First-principles data

## CuGeTe2 [I-42d]
the relaxation of a second structure type (r²SCAN) results
calculated Kohn–Sham gap of the α-NaFeO2-type polymorph: 0.00 eV